{"formula": "α-gallium mononitride", "case": "Ga-site Mg next to Ga-site Cd, charge -1, spin 1/2, about Cs symmetry, nucleus: Ga with 4 N at 1.91 to 1.95 Å, 1.91 Å from the atom with the most spin, mean of 2 alike", "xc": "PBEsol on HSE06 geometries", "⁶⁹Ga nuclear quadrupole coupling eQV_zz/h [MHz]": 8.21, "Voronoi spin population of the atom [electrons]": -0.001}